1. α-gallium mononitride, Si_N defect, charge 0, spin 1/2, about C1 symmetry, nucleus: Ga with 3 N at 1.91 to 1.93 Å and 1 Si at 2.31 Å, 2.31 Å from the atom with the most spin: r²SCAN on HSE06 geometries (remark: the isotropic part lacks core polarization; in a test radical the isotropic part was over 25% off the all-electron value) gallium-69 contact hyperfine constant 158 MHz, axial hyperfine coupling constant b of ⁶⁹Ga (with A∥ = a + 2b) 62.8 MHz